* Pb4SnS2Se3 (space group C2/m, monoclinic), neutral oxygen interstitial (O_i), 30-site supercell, all Δμ = 0 relative to the elemental phases: PW91 (remark: doubtful: it includes the strain energy of another functional's geometry) E_f -0.2 eV
* Hf3ZrO8 (space group Pmm2), neutral Hf vacancy (site 1 of 2), 24-atom cell: GGA-PBEsol (remark: doubtful) calculated maximum bandgap in the neighbourhood of the Fermi energy 3.897 eV
* ordered SnS1.25Se0.75 (space group R3m, rhombohedral), neutral sulfur-on-tin antisite defect (S_Sn) (next to 3 S and 3 Se), 24-site supercell, all Δμ = 0 relative to the elemental phases: AM05 (remark: doubtful: it includes the strain energy of another functional's geometry) E_f 2.5 eV
* silica (SiO2) (space group I41/amd, tetragonal), (100) face, 7.0 Å thin film: BKS (force field) E_surf 3.1 J m⁻²; vs measured: SiO2 (amorphous): mean surface energy 0.26 J/m² (296 K, total surface energy (enthalpy), heat of solution)
* ordered Sc0.8In0.2N (space group C2/m, monoclinic), neutral scandium vacancy (V_Sc) (site 2 of 2), 30-site supercell, all Δμ = 0 relative to the elemental phases: PET-OMat-S (machine-learned potential) E_f 8.9 eV
* ordered AlAs0.75P0.25 (space group P-43m, cubic): r²SCAN K0 80 GPa
* TaMoS2Se2, neutral Mo-on-Se antisite in a sheet, 36-atom cell: GGA-PBE z_max − z_min of the atomic positions 3.729 Å, mean radial displacement of the defect's first coordination shell (positive outward) 0.062 Å, maximum change in position of a host atom 0.343 Å
* Fe2P-type Pt2Ge(10-10) slab (space group P-62m, hexagonal), 5.9 Å thin film: GGA-PBE (remark: doubtful: it includes the strain energy of another functional's geometry) E_surf 1.3 J m⁻²
* SnSi2Ge3 (space group I-4m2, tetragonal): PET-MAD-S 1.6 (machine-learned potential) average volume per atom 24 Å³/atom
* silver chromium disulfide (AgCrS2) (space group R3m, rhombohedral), (11-20) face, 5.3 Å thin film: r²SCAN maximum local spin moment 3.170 Bohr magnetons
* arsenic triselenide (As2Se3) (space group C2/m, monoclinic), 2D form, layer number N = 1: LDA electron affinity 4.7 eV
* rutile magnesium fluoride(001) slab, 10.8 Å thin film: TPSS E_vac − E_VBM 7.9 eV
* Mg3ZnTe4 (space group P-43m): GLLB-SC hole effective mass (harmonic mean over directions) 0.422 m₀
* Mg3Au (space group P63/mmc, hexagonal), gallium dopant on a gold site (Ga_Au), 1 in every 8 substituted: GGA-PBEsol (remark: doubtful: it includes the strain energy of another functional's geometry) ΔE_sub 1.0 eV
* Ba2RuNbO6 (space group P4/mmm, tetragonal), nitrogen dopant on an oxygen site (N_O) (next to 2 Nb), 16.7% N-doped: GGA-PBEsol near-Fermi-level density of states (DOS, window half-width ≈ 0.4 eV) 0.416 states/eV per atom, degree of spin polarisation around EF -0.80 %
* fcc Ca (space group Fm-3m), (110) surface, 5.8 Å film: GGA-PBE (remark: doubtful: it includes the strain energy of another functional's geometry) E_surf 0.5 J m⁻²
* NaPt3B (space group P6/mmm, hexagonal), selenium dopant on a boron site (Se_B), 25% Se-doped: r²SCAN near-Fermi-level density of states (DOS, window half-width ≈ 0.4 eV) 0.316 states/eV per atom
* Ge7Si3 (space group Cm), neutral Ge vacancy (site 6 of 7), 30-atom cell: r²SCAN calculated gap between the highest occupied and lowest unoccupied levels 0.000 eV
* LiPN2 (space group I-42d), neutral N-on-P antisite, 32-atom cell: GGA-PBE calculated maximum bandgap in the neighbourhood of the Fermi energy 3.763 eV, calculated gap between the highest occupied and lowest unoccupied levels 3.763 eV
* In3Ga3Al2N8 (space group Cm), neutral Ga vacancy (site 2 of 3), 32-atom cell: HSE06 (remark: doubtful) calculated maximum bandgap in the neighbourhood of the Fermi energy 1.044 eV
* Ca2SeTe (space group R-3m), (11-20) surface, 4.4 Å film: LDA electron affinity 2.2 eV
* hexagonal zinc selenide, +2% biaxial strain in the (0001) plane: GGA-PBEsol length of lattice vector a 4.059 Å, cell length c 6.466 Å; vs measured: unstrained ZnSe (wurtzite, P63mc): a = 3.98, c = 6.53 Å
* Nb2CrMnP2 (space group Pmn21): GGA-PBEsol calculated VBM–CBM gap 0.0 eV
* In4TeSeS2 (space group Cm), sheet, 1 layer: vdW-DF-cx (remark: doubtful) electron affinity 4.1 eV
* ordered AlSe0.5S0.5(100) slab (space group Pmn21, orthorhombic), 5.6 Å thin film: GGA-PBE calculated VBM–CBM gap 0.6 eV
* CoPtGe2(100) slab (space group Pmn21, orthorhombic), 7.2 Å thin film: revPBE (remark: doubtful: it includes the strain energy of another functional's geometry) E_surf 1.3 J m⁻²
* NbPt2 (space group Immm), (010) surface, 9.9 Å film: GGA-PBEsol workfunction 4.4 eV
* HfWO4 (space group Pmmm, orthorhombic): GGA-PBEsol near-Fermi-level density of states (DOS, window half-width ≈ 0.4 eV) 0.485 states/eV per atom
* YMn6Ge6 (space group P6/mmm): TPSS magnetization M 0.9 μ_B/atom
* YSb2O4Br (space group P4/mmm): GGA-PBEsol average volume per atom 16 Å³/atom
* Al2InGa9Se3S9 (space group P31m, trigonal): LDA hole effective mass (harmonic mean over directions) 0.345 m₀
* BiSbSeTe2 (space group Pm, monoclinic), 2D form, layer number N = 1: r2SCAN+D3(BJ) (remark: doubtful) electron affinity 4.4 eV